{"formula": "B2 CoGa", "sg": "Pm-3m", "xc": "DFT (PBEsol)", "compression modulus [GPa]": 202}